Q: What does r2SCAN+rVV10 give for MoO₂Cl₂ on AlN(10-10) where each outermost Al holds one NH₂ and each outermost N holds one H (coverage 1.08 per nm², intact) (remark: not checked against measurements)?
A: The adsorption energy E_ads (negative = exothermic) is -1.63 eV.

Q: What does HSE06 ΔSCF on r2SCAN+rVV10 geometries give for an S atom (bonded to H and C, and to Ti of the surface) of intact adsorbed EtSH on bare, unpassivated (101) surface of the anatase polymorph of TiO₂ (coverage 0.86 per nm²) (remark: not checked against measurements)?
A: The binding-energy shift ΔEb of the S 2p3/2 photoelectron peak from that of S bound to H and C in gas-phase EtSH is -0.13 eV.